{"formula": "orthorhombic InYS2", "sg": "Cmme, No. 67", "xc": "DFT (PBEsol)", "formation energy from the elements [eV/atom]": -1.3}
{"formula": "orthorhombic Ta2Nb3Hg", "sg": "Cmmm, No. 65", "xc": "optB88-vdW", "remark": "doubtful: it includes the strain energy of another functional's geometry", "formation energy from the elements [eV/atom]": 0.1}